Compound, Symmetry, System, Theory, Result
ReTe2, P-6m2, keeping the WTe2 lattice, rev-vdW-DF2, theoretical band gap 0.00 eV
MgLaCu, C2/m, pressurized to 2 GPa, PBEsol, "near-Fermi-level density of states (DOS, window half-width ≈ 0.2 eV) 0.883 states/eV per atom"